Calculated properties

With DFT-r2SCAN, we obtain for FeSi-type ZrSb a magnetic moment of 0.00 μB/atom.
Calculations on CuIn3P2S2 in No. 115 with DFT-r2SCAN yield a magnetic moment of 0.00 μB/atom.
Calculations on Sc2HfN3 in No. 164 with DFT-r2SCAN yield a magnetic moment of 0.00 μB/atom.
With DFT-r2SCAN, we obtain for Mn5Ni8Sn3 in No. 221 a magnetic moment of 1.44 μB/atom.
Calculations on Mg2Ir5BeB2 in No. 127 with DFT-r2SCAN yield a magnetic moment of 0.00 μB/atom.
With DFT-r2SCAN, we obtain for Zr3SiO8 in No. 121 a magnetic moment of 0.00 μB/atom.
With DFT-r2SCAN, we obtain for Ta2Ni9Be in P4/mmm a magnetic moment of 0.00 μB/atom.
Calculations on Cu2TeCl in No. 99 with r2SCAN+rVV10 yield a magnetic moment of 0.00 μB/atom.
Calculations on Y4Ti3SnO14 in No. 166 with DFT-r2SCAN yield a magnetic moment of 0.00 μB/atom.
Calculations on PaAu3 in No. 225 with DFT-r2SCAN yield a magnetic moment of 0.19 μB/atom.
Calculations on γ-Y2Si2O7 with DFT-r2SCAN yield a magnetic moment of 0.00 μB/atom.
Calculations on B19 WIr in No. 51 with DFT-r2SCAN yield a magnetic moment of 0.00 μB/atom.
Calculations on KBaHg6 in No. 38 with DFT-r2SCAN yield a magnetic moment of 0.00 μB/atom.
With DFT-r2SCAN, we obtain for CaBe2As2 in P-3m1 a magnetic moment of 0.00 μB/atom.
Calculations on Hf5N4 in I4/m with DFT-r2SCAN yield a magnetic moment of 0.00 μB/atom.
Calculations on Co5Rh4 in No. 139 with DFT-r2SCAN yield a magnetic moment of 1.54 μB/atom.
Calculations on Ca3AsCl3 in No. 221 with DFT-r2SCAN yield a magnetic moment of 0.00 μB/atom.
Calculations on Nb3Te4 in No. 176 with r2SCAN+rVV10 yield a magnetic moment of 0.00 μB/atom.
Calculations on Y2Hf2N3 in No. 166 with DFT-r2SCAN yield a magnetic moment of 0.00 μB/atom.
With r2SCAN+rVV10, we obtain for MgCrO4 in Cmcm a magnetic moment of 0.00 μB/atom.
Calculations on Ti2Ge3Si in Pmma with DFT-r2SCAN yield a magnetic moment of 0.00 μB/atom.
With DFT-r2SCAN, we obtain for YAlTe3 in No. 40 a magnetic moment of 0.00 μB/atom.
With DFT-r2SCAN, we obtain for Mn2Fe3Al4 in I4/mmm a magnetic moment of 0.00 μB/atom.
With DFT-r2SCAN, we obtain for ScZrN2 in No. 123 a magnetic moment of 0.00 μB/atom.